| Compound | Symmetry | System | Theory | Remark | Result |
|---|---|---|---|---|---|
| manganese cobalt telluride MnCoTe2 | No. 115 | 2D sheet, 1L nanosheet | PBEsol+DMFT | - | long-time d-shell moment in the paramagnet (maximum over sites) 3.189 μ_B; maximum instantaneous local moment of a d shell 3.434 μ_B |
| FeAuZn | P4/nmm | Ni substituting for Fe, 1 in 8 | PBEsol+DMFT | - | long-time d-shell moment in the paramagnet (maximum over sites) 1.917 μ_B; maximum instantaneous local moment of a d shell 2.378 μ_B |
| intermetallic Ni2Sn3 | No. 194 | - | PBEsol+DMFT | - | long-time d-shell moment in the paramagnet (maximum over sites) 0.020 μ_B; maximum instantaneous local moment of a d shell 0.956 μ_B; quasiparticle mass enhancement 1.156 |
| inverse Heusler Fe2NiGa | - | V_Fe^0 (next to 4 Fe and 4 Ni), 32-atom simulation cell | PBEsol+DMFT | - | long-time d-shell moment in the paramagnet (maximum over sites) 2.362 μ_B; maximum instantaneous local moment of a d shell 2.631 μ_B |
| Li3MoO3F3 | No. 146 | - | PBEsol+DMFT | - | long-time d-shell moment in the paramagnet (maximum over sites) 0.053 μ_B; maximum instantaneous local moment of a d shell 1.538 μ_B |
| intermetallic Ni3Cu2 | No. 166 | (10-11)-oriented surface, 6.4 Å thick | PBEsol+DMFT | - | long-time d-shell moment in the paramagnet (maximum over sites) 0.724 μ_B; maximum instantaneous local moment of a d shell 1.036 μ_B; quasiparticle mass enhancement 3.294 |
| LaFe2Si | R-3m | (11-20) surface, 4.0 Å film | PBEsol+DMFT | - | long-time d-shell moment in the paramagnet (maximum over sites) 1.905 μ_B; maximum instantaneous local moment of a d shell 2.391 μ_B; quasiparticle mass enhancement 4.489 |
| TiRhCoSn | F-43m | - | PBEsol+DMFT | not the ground state | long-time d-shell moment in the paramagnet (maximum over sites) 1.065 μ_B; maximum instantaneous local moment of a d shell 1.588 μ_B |
| intermetallic TiNiAl5 | No. 123 | - | PBEsol+DMFT | - | long-time d-shell moment in the paramagnet (maximum over sites) 0.185 μ_B; maximum instantaneous local moment of a d shell 1.663 μ_B |
| intermetallic NiCu3Al2 | No. 156 | - | PBEsol+DMFT | - | long-time d-shell moment in the paramagnet (maximum over sites) 0.294 μ_B; maximum instantaneous local moment of a d shell 1.012 μ_B |
| Y2Co4Si3P | P4mm | neutral Y vacancy (next to 8 Co, 4 P and 4 Si), 40-atom cell | PBEsol+DMFT | - | long-time d-shell moment in the paramagnet (maximum over sites) 0.240 μ_B; maximum instantaneous local moment of a d shell 1.387 μ_B |
| FeCo3Ga2 | P4/mmm | (110) surface, 6.0 Å film | PBEsol+DMFT | - | long-time d-shell moment in the paramagnet (maximum over sites) 2.595 μ_B; maximum instantaneous local moment of a d shell 2.800 μ_B |